DFT results

The reaction OH(surface) + HF(g) → F(surface) + H2O(g) on rearranged form of hydroxylated tetragonal SrTiO3(001), SrO-ended, with OH that bridge two Sr and lattice OH, after replacing 5.0 OH per nm² by F (1.21 nm² cell) was studied in RPA@PBEsol//r2SCAN+rVV10 (remark: not checked against measurements), where its mean energy change of the reaction on going from zero to this coverage equals -0.65 eV. O/RuAl(100) with Al termination, O present as an atomic layer (O areal density 9.8 atoms nm⁻²) was studied in r2SCAN+rVV10 on rescaled rev-vdW-DF2 geometries (remark: the same calculation in rev-vdW-DF2 missed its lab check on pure metals; the layer reconstructs the surface, and other reconstructions may be lower), where its mean adsorption energy per adsorbed O atom with respect to gaseous H2O minus H2, negative = exothermic equals -1.14 eV. Within HSE06 on r2SCAN geometries, a Ga atom (bonded to 5 O; 3.02 Å from the defect) at an O vacancy holding two H (charge 0; as two H on metals; the missing O was bonded to 3 In and 1 Zn; nearest metals Zn at 2.3 Å, In at 2.3 Å, In at 2.4 Å, In at 2.5 Å and In at 3.0 Å) in amorphous In-Ga-Zn oxide (In:Ga:Zn = 1:3:6) (remark: such values missed their lab check; a learned potential made the glass) is found to have a ⁷¹Ga quadrupolar coupling constant C_Q of -19.3 MHz. The band of the bend of SiH bonded to two N and O (mixed with the torsion of OH bonded to Si; the lower in wavenumber of 2 such; one mode per cell) at the reacting site after the step Hf-O-H* + SiH(NMe2)3 → Hf-O-SiH(NMe2)2* + HNMe2 (earlier: HfCl4 binds at O-H and loses Cl as HCl, then H2O replaces the grafted group's Cl with OH, releasing HCl (three times)) on OH-terminated α-cristobalite SiO2(101) with 4.9 single Si-OH groups per nm² (simulation cell of 1.6 nm²) was studied in r2SCAN+rVV10 (remark: not checked against measurements; the product may have lower forms), where its IR intensity per cell with the field normal to the surface equals 9.5 km/mol. Boron trapped by the phosphorus vacancy in hexagonal MoP (P-6m2, #187) (B coordinated by 6 Mo, vacancy formation energy included, B from B2H6 releasing H2, removed P referenced to elemental P) was studied in r²SCAN (remark: not checked against measurements), where its solution energy E_sol excluding zero-point energy equals 1.37 eV and its E_sol (with ZPE) equals 1.01 eV. A lithium-for-molybdenum substitution (Li_Mo) in rhombohedral MoS2 was studied in r2SCAN+rVV10 with HSE06 band edges, where its highest thermodynamically stable charge state equals 0.00 e. Within r2SCAN+rVV10, an unsupported (001) nanosheet comprising 6 cationic layers of t-HfO2 (P42/nmc) (orientation referred to a 3.6 Å × 3.6 Å × 5.2 Å cell, in-plane strain ε_xx = ε_yy = +3%, uncovered faces) (remark: not checked against measurements; it may have no barrier to the lower form; only metastable) is found to have a diagonal component of the surface stress tensor along the 5.19 Å cell edge (tension positive) of -5.73 N/m, a τ_⊥ (surface stress normal to the 5.19 Å cell edge, tension positive) of -5.70 N/m and an absolute shear surface stress along the 5.19 Å lattice vector of 2.35 N/m. The complex formed by a tellurium vacancy and a silver-for-cadmium substitution (V_Te–Ag_Cd) in zinc-blende CdTe (F-43m, #216) (charge +1, atom: Te with 1 Ag at 2.71 Å and 3 Cd at 2.80 to 2.82 Å, 2.7 Å from the defect) was studied in r2SCAN ΔSCF (remark: such values missed their lab check, which had only other elements), where its change in tellurium 3d binding energy from its perfect-crystal value equals 0.04 eV, its Te 3d initial-state CLS vs. defect-free bulk equals 0.02 eV and its screening contribution to the Te 3d binding-energy shift with respect to the pristine crystal equals 0.02 eV. Within r2SCAN + T-matrix, a magnesium-for-indium substitution (Mg_In) in cubic InP (F-43m, #216) (charge state -1) (remark: not checked against measurements; the defect's scattering is probably a little low; a charged defect's resonance can depend on the cell's size; the change in the bonds probably reaches beyond the atoms calculated) is found to have a lowest resonant phonon-scattering frequency, sharp or broad, from the scattering phase shifts of 3.0 THz. The complex formed by an yttrium-for-hafnium substitution and a titanium-for-hafnium substitution (Y_Hf–Ti_Hf) in ordered Hf0.5Zr0.5O2 (Pc, #7) (polar orthorhombic phase, Hf and Zr in alternate (001) planes, charge 0, spin 1/2, about C1 symmetry, nucleus: Ti with 7 O at 1.87 to 2.35 Å, part of the defect, 2.14 Å from the atom with the most spin) was studied in r2SCAN on HSE06 geometries (remark: transition-metal guests' couplings missed their lab check; a lower, rearranged state exists; much of the isotropic part may be the PAW potential's error; the orbital term is left out, and may be large; in a test radical the isotropic part was over 25% off the all-electron value), where its isotropic HFCC of titanium-47 equals 5.43 MHz. interstitial C near the interface of amorphous Al2O3 on amorphous InGaZn4O7 (2.0 Å into the amorphous Al2O3 from interface 2, bonded to 1 Al + 2 O at charge +2, bonded to 2 Al + 1 O at charge 0) was studied in HSE06 (remark: one site in one model; one charge is only metastable; includes a wider rearrangement of the stack; not converged with the cell's size; this method missed its lab check), where its ε(+2/0) − E_VBM, a-Al2O3 equals 3.39 eV and its E_c − E(+2/0), amorphous Al2O3 equals 2.04 eV. Within r2SCAN+rVV10, (Dy, F) co-doped anatase TiO2 (1 Dy_Ti + 1 F_O in 16 f.u.) (minimum-energy configuration among those examined, at zero applied stress) (remark: this method missed its lab check; the rutile cell can't hold a distortion that may lower it; these methods wrongly put other TiO2 phases below rutile) is found to have a relative energy (rutile = 0) of -7.5 meV per formula unit.